Simulation summary

hybrid DFT (HSE06) predicts that Li3CuBr3Cl in P3m1 has a computed min. direct gap of 3.44 eV.
hybrid DFT (HSE06) predicts that trisodium thioantimonite in P2_13, #198 has a computed min. direct gap of 3.33 eV.
hybrid DFT (HSE06) predicts that disilver telluride in P4/nmm, #129 (spin polarization neglected) has a computed min. direct gap of 2.33 eV and a volumetric mass density of 6.30 g cm⁻³. When Ag2Te (α, monoclinic, P21/c) is measured, the density is 8.41 g/cm³.
hybrid DFT (HSE06) gives KPbHS2 in R3m a computed min. direct gap of 3.06 eV.
HSE06+D3 predicts that orthorhombic CsAgCl2 has a computed min. direct gap of 4.25 eV, a volumetric mass density of 4.51 g cm⁻³ and a decomposition energy (negative if stable) of -10 meV atom⁻¹.
hybrid DFT (HSE06) gives Li3AuO2 in Fmmm, #69 a computed min. direct gap of 3.30 eV.
DFT (PBEsol) gives uranyl metaborate in C2/c, #15 a computed min. direct gap of 2.45 eV.
DFT (r2SCAN) predicts that BaHo2NiO5 in Immm, #71 (remark: 4f levels left out) has a computed min. direct gap of 2.36 eV.
hybrid DFT (HSE06) predicts that ordered Rb0.75Na0.25F in R-3m, #166 has a computed min. direct gap of 7.71 eV.
DFT (r2SCAN) gives germanium diphosphide in Cmc2_1, #36 a computed min. direct gap of 1.66 eV.
hybrid DFT (HSE06) predicts that Zn2BeTe3 in Imm2, #44 has a computed min. direct gap of 2.78 eV, a volumetric mass density of 5.43 g cm⁻³ and a decomposition energy (negative if stable) of 15 meV atom⁻¹.
hybrid DFT (HSE06) gives LiCaAlN2 in P21/c a computed min. direct gap of 4.04 eV.